HSE06 hybrid DFT run on Pd₂Se₃ (Pbcn), (010) surface, film 13.0 angstroms in thickness finished: calculated energy gap = 0.00 eV